DFT results

Compound  Symmetry  System  Method  Remark  Result  measured
Zn$_3$Mg$_2$S$_3$Te$_2$  No. 160  +1% [1$\bar{1}$00] uniaxial strain  r2SCAN meta-GGA  -  theoretical bandgap energy 1.08 eV  -
GeSi$_7$  No. 115  -3% [001] uniaxial strain  PET-OMAD-S (machine-learned potential)  -  E$_{strained}$ − E$_{unstrained}$ 5.053 meV atom⁻¹; uniaxial stress (+ tensile, − compressive) -2.514 GPa  -
LiNaCsF$_3$  No. 107  -  DFT (PBEsol)  doubtful: the cell and its end members may not have kept one structure  mixing energy relative to CsNa$_2$F$_3$ and CsLi$_2$F$_3$ in the Immm structure 13.51 meV atom⁻¹  -
IrPdCuGa  F-43m  +1% biaxial strain in the (001) plane  rev-vdW-DF2  without LO-TO splitting  ω$_{max}$(Γ) 204 cm⁻¹  -
Pt$_2$FeSb  No. 139  -  DFT (PBEsol)  -  isotropic aggregate V$_P$ 4.038 km/s; polycrystalline transverse sound velocity 1.814 km/s; Debye characteristic temperature from elastic data 243.7 K  -
MoTlOCl4  C2  +1.5% biaxial strain in the (100) plane  r²SCAN+rVV10  -  minimum optical phonon frequency ω$_{min}$ at the Γ point (imaginary modes negative) 30.55 cm⁻¹  -
HfSi$_2$  No. 63  lattice parameters set to NbSi$_2$ values  r2SCAN meta-GGA  -  avg. NN distance r$_{NN}$ 2.495 angstrom; mean distance d$_{avg}$ of the 10 nearest atoms from the Hf site 2.713 angstrom  -
half-Heusler SnRhTa  -  -  r2SCAN meta-GGA  -  unit-cell edge length a 6.155 angstrom; ρ 11.47 g/cm^3; avg. NN distance r$_{NN}$ 2.665 angstrom  -
delafossite CuYO$_2$  No. 166  -  DSH  -  theoretical bandgap energy 4.94 eV  CuYO2 (phase not stated): optical gap = 3.5 eV
AlGaCu$_2$O$_4$  No. 187  -  DFT (PBEsol)  doubtful  κ$_{ph}$(300 K) perpendicular to the c axis 26.25 W m⁻¹ K⁻¹  -
Sn$_2$Pb$_2$CaSr$_3$O$_{12}$  No. 1  -  r2SCAN meta-GGA  -  formation enthalpy -2.20 eV atom⁻¹  -
CaSrGe$_2$Se$_4$  No. 10  -  WC  -  theoretical bandgap energy 1.28 eV  -